Simulation summary

amorphous Si<sub>3</sub>N<sub>4</sub>, surface groups: 4.3 NH<sub>2</sub>/nm² + 4.3 NH/nm², reaction [C2H2O2]H* + RuO4 → [C2H2O2]ORuO2(OH)* at a full inhibitor layer of acetic acid (bound by AcOH + NH2* → C2H3O2* + NH3; 4.3 per nm²), less one molecule per cell,, A = 1.16 nm² per cell by r2SCAN+rVV10 (remark: one patch of a glass that a learned potential made; the slab has a lower form) => reacting H-O distance at the transition state 1.09 Å, reacting C-O distance at the transition state 2.37 Å, reacting C-H distance at the transition state 1.53 Å
non-crystalline HfO<sub>2</sub> with 6.7 surface OH groups per square nanometer, reaction O-H* + Hf(MeCp)2Me(OMe) → O-Hf(MeCp)2Me* + MeOH (Hf(MeCp)2Me(OMe) = methoxo(methyl)bis(methylcyclopentadienyl)hafnium) at a full inhibitor layer of (dimethylamino)trimethylsilane (bound by SiMe3(NMe2) + H* → SiC3H9* + C2H7N; 2.5 per nm²), less one molecule per cell,, A = 1.19 nm² per cell by r2SCAN+rVV10 (remark: one patch of a glass that a learned potential made) => reacting H-O distance at the transition state (shorter of two) 1.05 Å, reacting H-O distance at the transition state (longer of two) 1.42 Å, reacting Hf-O distance at the transition state (shorter of two) 2.28 Å, reacting Hf-O distance at the transition state (longer of two) 2.32 Å
amorphous SiO2 with 4.1 OH per nm², reaction [CH2O3S]H* + RuO4 → [CH2O3S]ORuO2(OH)* at a full inhibitor layer of methanesulfonic acid (bound by MeSO3H + OH* → CH3SO3* + H2O; 3.4 per nm²), less one molecule per cell,, 1.45 nm² cell by r2SCAN+rVV10 (remark: an unconfirmed saddle; one patch of a glass that a learned potential made; the slab has a lower form) => reacting H-O distance at the transition state 1.07 Å, reacting C-O distance at the transition state 2.14 Å, reacting C-H distance at the transition state 1.60 Å
bare Ru(0001), reaction [CO2]H* + RuO4 → [CO2]ORuO2(OH)* at a full inhibitor layer of HCOOH (bound by HCOOH → CHO2* + ½ H2; 7.6 per nm²), 1.57 nm² cell by r2SCAN+rVV10 => reacting H-O distance at the transition state 1.27 Å, reacting C-O distance at the transition state 1.58 Å, reacting C-H distance at the transition state 1.28 Å